DFT (LDA) gives a 5-layer stack of WSe2 in AbA BcB CaC AbA BcB stacking (sites lettered from the bottom, anions in capitals) (remark: not checked against measurements) a vacuum-aligned VBM (upper-side vacuum) of -5.162 eV and a CB edge position vs. top vacuum level of -4.239 eV.

PBE0-D3(BJ)//ωB97X-D3(BJ) predicts that gaseous ZrCp (name: (cyclopentadienyl)zirconium) (remark: not checked against measurements) has an anion VDE of 0.61 eV.

r²SCAN+rVV10 gives the Au(100) surface carrying 17.8 adsorbed bromine atoms per nm², with no termination before adsorption (periodic surface cell, 1.34 nm² in area) (remark: a rebuilt layer, which a real surface needn't reach) an average Bader atomic charge before the modification, for lifted surface Au bonded to 4 of the added Br of -0.05 e, an average Bader atomic charge after the modification, for lifted surface Au bonded to 4 of the added Br of 0.50 e, a mean interatomic distance r(Au–Au) in the intact back bonds before the surface is modified, for a lifted surface Au that goes on to bind 4 added Br of 2.900 angstrom and an Au–Au distance following modification, averaged over the intact back bonds of a lifted surface Au carrying 4 added Br of 3.340 angstrom.

DFT (PBEsol) gives o-HfO2:Ce (Pca2₁, 12.5% of cations) with the dopants filling successive neighbouring cation planes stacked along [100] (supercell of Hf28Ce4O64, σij = 0 for all components) (remark: not checked against measurements) a Hill bulk modulus, BH of 208 GPa and a shear modulus G (VRH) of 103 GPa.

PBE0-D3(BJ) on r²SCAN+rVV10 geometries predicts that the reaction Si-O + HF → Si-F + H-O of one molecule with one Si-O bond in densified amorphous SiO2 network (one scissile bond of 1.65 Å selected for a low-lying transition state, with 4 O around the target Si and 2 Si around the leaving O, whose other bond is at 123° to it) (remark: not checked against measurements; the glass is a bond-switching model) has a ΔE(free molecule + empty glass → pre-reaction complex) of -0.19 eV.

RPBE//rev-vdW-DF2 gives the NbSi2 (10-11) surface (P6422) (outer planes as cut: Si/Si/Si/Si at depths of 0.0/0.6/0.7/1.3 Å) (remark: not checked against measurements) an E_vac − EF of 4.88 eV. In the lab, NbSi2 (P6222) shows a work function of 4.19 eV (298 K).

ωB97X-D3(BJ) predicts that gaseous SbH3 (name: antimony trihydride) has a net Hirshfeld charge on the Sb atom of 0.16 e and a Hirshfeld (stockholder) charge of each H atom of -0.05 e.

DFT (PBEsol) gives P substituting for Cu at the (112)[1-10] symmetric tilt grain boundary in θ-CuAl2 (one solute atom per 0.83 nm²) (remark: not checked against measurements; the fracture surfaces are metastable) a Rice-Wang embrittlement energy per solute atom, signed negative for embrittlers and positive for cohesion enhancers, solute at its lowest-energy site on either fracture surface of -1.48 eV.

harmonic transition-state theory on RPBE//rev-vdW-DF2 gives CH3O(ad) → CH3(ad) + O(ad) on β-Mo2N(001) (Mo/N-terminated) a base-10 logarithm of the forward reaction rate constant in s⁻¹ at 200 °C of -2.9, a base-10 logarithm of the forward reaction rate constant in s⁻¹ at 300 °C of -0.1, a base-10 logarithm of the forward reaction rate constant in s⁻¹ at 400 °C of 1.8 and a log10 of the reverse rate constant in s⁻¹ at 300 °C, per site at unit coverages of -4.1.

harmonic transition-state theory on optB88-vdW//rev-vdW-DF2 gives the reaction HF* → F* + H* on Si-terminated tetragonal MoSi2(112) precovered with 14.5 F per nm² (slab area 1.24 × 10⁻¹⁴ cm² per cell) (remark: the same calculation in rev-vdW-DF2 missed its lab check on clean surfaces' barriers; the surface itself rearranges; the layer has a lower arrangement that the search missed; the layer rearranges into a higher form than its reference, and a lower one may exist; may include a further rebuilding of the surface) a log10 of the reverse rate constant in s⁻¹ at 300 °C, per site at unit coverages of -4.3.

DFT (LDA) gives wurtzite Al0.75Sc0.25N with titanium substituted on 12.5% of cation sites and a compensating cation-vacancy concentration of 4.17% of cation sites (zero stress, single Al28Sc12Ti6N48 SQS, monodomain state) (remark: not checked against measurements) a piezoelectric tensor component e31 of -1.18 C m⁻², a piezoelectric tensor component e15 of -0.12 C m⁻² and an effective thin-film piezoelectric coefficient e31,f of -8.66 C m⁻².

r²SCAN+rVV10 predicts that Pca2_1 ZrO2:(Y,Ce) with 6.25% Y and 3.12% Ce on the cation sublattice and 1.56% charge-compensating V_O on the O sublattice (fully relaxed Zr29Y2CeO63 supercell, one special quasi-random structure) has a crystallographic density of 5.983 g cm⁻³ and an ω_eff of the polar phonons of 293 cm^-1.